Computed values

Q: What does r2SCAN molecular dynamics give for a recoil event initiated on the antimony sublattice of cubic GaSb (F-43m) (PKA coordinated by 4 Ga, 144-atom supercell, 0 K, recoil direction [0.17 -1 0.01], 48° from the direction to a bonded neighbor, impact parameter 1.8 Å with the Ga atom 4.8 Å ahead) (remark: not checked against measurements; may depend on what counts as a vacant site)?
A: The threshold displacement energy for Frenkel pair formation (not necessarily involving the struck atom) is 18.0 eV.

Q: What does r2SCAN molecular dynamics give for a recoil event initiated on the silicon sublattice of Si3N4 (β-Si3N4 structure, PKA coordinated by 4 N, 182-atom supercell, 0 K, recoil direction ~3° from [0001] and 31° from the direction to a bonded neighbor, impact parameter 0.1 Å with the Si atom 2.9 Å ahead) (remark: not checked against measurements)?
A: The displacement threshold energy E_d for creating a stable defect of any kind is 102 eV.